First-principles data

Q: What does HSE06 give for an O vacancy with added H and F near the interface of orthorhombic Hf0.5Zr0.5O2(100) on amorphous SiO2 (orthorhombic Hf$_{0.5}$Zr$_{0.5}$O$_2$ side, distance to interface 1 = 0.7 Å) (remark: one site in one model; this method missed its lab check)?
A: The a$_{iso}$ (91Zr, atom with the most spin, q = -1) is -1.5 MHz.